| formula | space group | method | result | observed |
|---|---|---|---|---|
| Ni$_3$InAlSe$_2$ | No. 166 | r²SCAN | D$_{calc}$ 6.99 g/cm3; cohesive energy per atom 3.88 eV/atom; total density of states (TDOS) at E$_F$ 0.483 per eV per atom | - |
| CdCl2-type nickel dichloride | No. 166 | r2SCAN+U | D$_{calc}$ 3.39 g/cm3; energy above the convex hull of competing phases -438 meV per atom | density = 3.55 g/cm³ (hexagonal, 298 K) |